Q: What does N12 give for orthorhombic Sc6ZnCd4Si (space group Amm2)?
A: The density of states within about 0.4 eV of the Fermi level is 0.833 states/eV per atom.

Task: estimate the PBEsol result for the monoclinic Pb2CdSeTe2 (1 1 0) surface (space group C2/m) (12.5 Å film).
Answer: surface energy 0.25 J/m²

Q: What does PBEsol give for triclinic InSn5O3F3Br3 (space group P1) (middle pair)?
A: The calculated widest gap near the Fermi level is 1.463 eV and the calculated gap between filled and empty levels is 1.463 eV.

Task: estimate the r2SCAN result for La3AuZn2 (space group P4/mmm).
Answer: volume 26.5 Å³ per atom

Q: What does r2SCAN+D3(BJ) give for hexagonal WSSe (space group P-6m2)?
A: The lattice constant a is 3.231 Å and the lattice constant c is 12.74 Å.

Q: What does rSCAN give for monoclinic CsRbH2Br2Cl2 (space group C2) (remark: doubtful: it includes the strain energy of another functional's geometry)?
A: The energy of mixing from CsRbH2Cl4 and CsRbH2Br4 in the I422 structure is -2.047 meV/atom.

Task: estimate the HSE06 result for a N dopant on a S site in rhombohedral Pd3In2S2 (space group R-3m) (1 in 8).
Answer: density of states within about 0.4 eV of the Fermi level 0.302 states/eV per atom

Q: What does r2SCAN+rVV10 give for the tetragonal TiIrCoGe (1 0 0) surface (space group I-4m2) (3.8 Å film)?
A: The surface energy is 2.33 J/m².

Q: What does r2SCAN give for Ba substituting for La in LaPdSn (space group Pnma) (1 in 8)?
A: The lattice constant a is 7.786 Å, the lattice constant b is 4.813 Å, the lattice constant c is 7.972 Å, the mean distance from the doped site to its 16 nearest neighbours is 3.599 Å and the change in volume per atom is 1.318 %.

Q: What does HSE06 give for a (010) film of Cr2B (about 7 Å thick)?
A: The calculated band gap is 0.00 eV.

Q: What does r2SCAN give for tetragonal Nb16CuRh15 (space group I4/mmm)?
A: The lattice constant a is 8.036 Å and the lattice constant c is 15.44 Å.

Task: estimate the r2SCAN+rVV10 result for a neutral Mo-on-Se antisite (site 4 of 4) in orthorhombic WTiMo2Se8 (space group Imm2) (24-atom cell, from the pure elements).
Answer: formation energy 3.81 eV

Task: estimate the OFR2 result for triclinic V4O9N (space group P1) (close pair).
Answer: net spin moment of the cell 2 μB and largest spin moment on one atom 1.140 μB

Q: What does optPBE-vdW give for the rhombohedral Sc4RhInGa2 (11-20) surface (space group R-3m) (11.8 Å film) (remark: doubtful: it includes the strain energy of another functional's geometry)?
A: The surface energy is 1.11 J/m².

Task: estimate the HSE06 result for the tetragonal CaLa2Zn (1 1 0) surface (space group P4mm) (5.2 Å film) (remark: doubtful: it includes the strain energy of another functional's geometry).
Answer: surface energy 0.62 J/m²

Task: estimate the vdW-DF3-opt1 result for the hexagonal Au3Cu2Zn3 (10-10) surface (space group P-62m) (18.1 Å film).
Answer: density of states within about 0.2 eV of the Fermi level 0.320 states/eV per atom

Task: estimate the LDA result for Cl substituting for O in SrRu2O6 (space group P-31m) (1 in 18).
Answer: net spin moment of the cell 0.934 μB and largest spin moment on one atom 0.350 μB

Q: What does PET-OMat-S (machine-learned potential) give for MgGa2Al2 (space group I4/mmm)?
A: The lowest optical phonon at the zone centre (negative if imaginary) is 26.25 cm⁻¹.

Task: estimate the r2SCAN result for the (110) surface of Y3AuZn2 (space group P4/mmm) (5.0 Å film).
Answer: density of states within about 0.2 eV of the Fermi level 1.259 states/eV per atom

Task: estimate the r2SCAN+D3(BJ) result for monoclinic Ba6O5F (space group C2/m).
Answer: density of states within about 0.4 eV of the Fermi level 0.181 states/eV per atom

Q: What does r2SCAN give for a Se dopant on an Al site in ZnAl2O4 spinel (space group Fd-3m) (1 in 16)?
A: The net spin moment of the cell is 1 μB and the largest spin moment on one atom is 0.378 μB.

Q: What does r2SCAN+rVV10+SOC give for a neutral vacant C site (next to 6 Ti) in trigonal HfTi2C2N (space group P3m1) (54-atom cell)?
A: The density of states within about 0.4 eV of the Fermi level is 0.234 states/eV per atom.

Q: What does r2SCAN+D4+SOC give for a two-dimensional structure of rhombohedral LuH2Br (space group R-3m) (1 layer)?
A: The formation energy is -1.27 eV per atom.

Task: estimate the LDA result for trigonal Sc3In2Al3N8 (space group P3m1) (remark: doubtful: it includes the strain energy of another functional's geometry).
Answer: formation energy -1.34 eV per atom